Computed values

At the r2SCAN+rVV10 level, hexagonal Al2As2Ca [No. 194] shows a formation energy of -0.8 eV per atom.
At the r2SCAN+rVV10 level, orthorhombic N2SeTi2 [No. 71] shows a formation energy of -1.6 eV per atom.
According to optB86b-vdW, orthorhombic I2Sn [No. 51] has a formation energy of -0.5 eV per atom. Experiment gives I2Sn (C2/m) a formation enthalpy of -143.9 kJ/mol (298.15 K).
At the r2SCAN+rVV10 level, trigonal Hf2ScSe6 [No. 162] shows a formation energy of -1.5 eV per atom.
At the DFT (r2SCAN) level, YGe3 [Cmcm] shows a formation energy of -0.5 eV per atom.
At the DFT (r2SCAN) level, tetragonal AlBCs2H8O8 [No. 85] shows a formation energy of -1.7 eV per atom.
At the hybrid DFT (HSE06) level, KMgBi [P4/nmm] shows a formation energy of -0.2 eV per atom.
According to DFT (r2SCAN), orthorhombic As6Ca5Ti2 [No. 55] has a formation energy of -1.3 eV per atom.
At the hybrid DFT (HSE06) level, cubic MgTe [No. 225] shows a formation energy of -1.0 eV per atom. When MgTe (wurtzite, P63mc) is measured, the formation enthalpy is -209.3 kJ/mol (298 K).
At the DFT (r2SCAN) level, rhombohedral Pt4Sb2Se3Sn3 [No. 146] shows a formation energy of -0.6 eV per atom.
According to r2SCAN+rVV10, CaTi2O4 [C2/m] has a formation energy of -3.2 eV per atom.
According to r2SCAN+rVV10, orthorhombic F4InLi [No. 60] has a formation energy of -3.0 eV per atom.